[PET-MAD-S 1.6 (machine-learned potential)] ordered Mg₀.₆₂₅Cd₀.₃₇₅S (Cmm2, no. 35): volume = 23.7 Å³/atom
[PBEsol] MgZnGe₂O₆ (R3, no. 146), -1% (0001) biaxial strain: strain normal to the (0001) plane = 0.694 %
[revPBE] In₂Ga₄P₅As (Cm, no. 8), -1.2% axial strain in the [100] direction: electron effective mass = 0.12 m_e
[PBEsol] HfTaTiN₃ (Imm2, no. 44): formation energy = -1.69 eV/atom
[HSE03] CoCl2, sheet, +1.5% uniaxial strain along a shortest lattice vector: largest spin moment on one atom = 2.651 μB
[PBEsol] Sc2GaAlO6 (Cm): volume = 11.0 Å³/atom
[LAK] SnZr₂CGe₂ (I-4m2, no. 119), -3% (001) biaxial strain: calculated band gap = 0.00 eV
[vdW-DF2] wurtzite GaN (P63mc), +1.5% biaxial strain in the (0001) plane: energy relative to the unstrained cell = 5.561 meV/atom, mean in-plane stress, positive in tension = 4.638 GPa
[LDA] In3Ga2Sb3As2 (Imm2): formation energy = -0.13 eV/atom
[PBEsol] L12 PtNi₃: magnetic moment = 0.62 μB/atom [observed: saturation moment per atom 0.38 μB (Cu3Au type (L1_2), ordered, annealed, ordered; extrapolated to 0 K)]
[PBE] Bi₂In₂SeTe₅, ultrathin sheet (remark: doubtful): ionization potential = 5.12 eV
[PBEsol] silicon dioxide (P6₂22, no. 180), +3% (10-10) biaxial strain: energy relative to the unstrained cell = 15.48 meV/atom, mean in-plane stress, positive in tension = 6.130 GPa
[PBEsol] BaSr2Ti3O9 (Cmmm) (remark: doubtful: it includes the strain energy of another functional's geometry): formation energy = -3.21 eV/atom
[SevenNet-l3i5 (machine-learned potential)] GeZrN₂ (R-3m, no. 166): formation energy = -0.41 eV/atom
[rVV10] Sc₂AlN₃ (R3, no. 146): electron effective mass = 0.82 m_e
[r2SCAN] BaCaHfZrO₆ (I-4, no. 82), +1% (100) biaxial strain: volume = 14.0 Å³/atom